Computed values

Task: estimate the r2SCAN+rVV10 result for the reaction In-O + HBr → In-Br + H-O of one molecule with one In-O bond in non-crystalline InGaZnO₄ (at one 2.09 Å bond picked for a low transition state, with the attacked In bonded to 5 O, and the leaving O to 1 Zn and 2 In at angles of 93° and 132° to the bond, in the product) (remark: a learned potential made the glass; other bonds change too; the molecule falls apart with no barrier).
Answer: In–O distance (attacked atom to leaving atom) 3.74 Å, internuclear distance r between the attacked indium and the bromine of the attacking molecule 2.79 Å, distance between the Br of the molecule and the transferred H 2.38 Å and O···H distance (leaving atom to transferred atom) 0.97 Å